crystal; space group; case; functional; calculated band-gap energy [eV]
Ba2Cl2PTl; P-6m2; +3% isotropic strain within the (0001) plane; r²SCAN; 0.6